DFT results

## Ru(dmbd)(CO)2* on a-HfO2 (6.7 OH per nm²), formed via Ru(dmbd)(CO)3 → Ru(dmbd)(CO)2* + CO, H2 adsorbed, 1.19 nm² periodic slab, gas held at 10 Pa
transition-state theory on rev-vdW-DF2//r2SCAN+rVV10 results
remark: not checked against measurements; one patch of a glass that a learned potential made; the precursor's own reaction is doubtful
log10 θeq of the intact molecule at 250 °C, neglecting reactions: -8.3

## amorphous SiO2 surface with an OH density of 4.1 nm⁻², reaction O-H* + Cu(dmap)2 → O-Cu(dmap)* + Hdmap (Cu(dmap)2 = bis(1-dimethylamino-2-propoxo)copper), 1.45 nm² periodic slab, gas held at 10 Pa
transition-state theory on r2SCAN+rVV10 results
remark: not checked against measurements; one patch of a glass that a learned potential made; the slab has a lower form
Arrhenius activation energy of the gaseous product's desorption step, 250 °C: 1.05 eV
log10 of the prefactor of desorption of the gaseous product in s⁻¹ at 250 °C: 19.1
lg(k_des/s⁻¹) for gaseous product desorption, T = 250 °C: 9.0